With HSE06, we obtain for Cr diffusing interstitially in θ-Al<sub>2</sub>O<sub>3</sub> [C2/m, no. 12] (neutral, unpaired electrons: 4) a migration barrier (along [0 1 0]) of 0.11 eV.
Calculations on the N–vacancy complex (N<sub>O</sub>–V<sub>Ga</sub>) in monoclinic GaInO<sub>4</sub>Zn [P2/m, no. 10] (ordered alloy structure) with r²SCAN (remark: v_Ga can rearrange into a lower defect) yield a binding energy (positive if they attract) (N_O(0) + v_Ga(-3) → N_O–v_Ga(-3)) of -0.23 eV.
Calculations on a random alloy of NiTi<sub>x</sub>Mn<sub>1−x</sub>O<sub>3</sub> (x = 0.75) [R-3, no. 148] with r2SCAN+U yield a mean nearest neighbour distances (Ti–O) of 1.98 Å and a mean nearest neighbour distances (Mn–O) of 1.92 Å.
With r2SCAN with HSE06 band edges, we obtain for a Zn-on-Cu antisite defect (Zn<sub>Cu</sub>) in stannite Cu<sub>2</sub>S<sub>4</sub>SnZn a transition level above valence band (+1/0) of 1.14 eV and a transition level below conduction band (+1/0) of 0.02 eV.
With r²SCAN, we obtain for a random alloy of BP<sub>1−x</sub>As<sub>x</sub> (x = 0.508) [F-43m, no. 216] a mixing energy of 11.5 meV/atom, an interaction parameter of 0.092 eV per shared site, a density of 4.21 g/cm³ and a volume above Vegard's law of -0.1 %.
Calculations on P substituting for Si (P<sub>Si</sub>) in monoclinic GeSe<sub>3</sub>Si [C2/m, no. 12] (at the chemical potential limit most favorable to the defect) with r2SCAN+rVV10 with HSE06 band edges yield a formation energy with Fermi level in mid gap of 1.13 eV.
Calculations on the (010) facet of orthorhombic Ge<sub>3</sub>Sc [Cmcm, no. 63] (terminated by 2 Ge over Sc) with r²SCAN yield a surface energy of 1.32 J/m².
Calculations on O vacancy in Rb2Li14Pb3O14 [Immm] (site 8m at 0.29 0 0.25) with HSE06 (remark: further charges may be stable) yield a transition level above valence band (+2/+1) of 1.79 eV, a transition level below conduction band (+2/+1) of 1.63 eV, a transition level above valence band (+1/0) of 1.91 eV and a transition level below conduction band (+1/0) of 1.51 eV.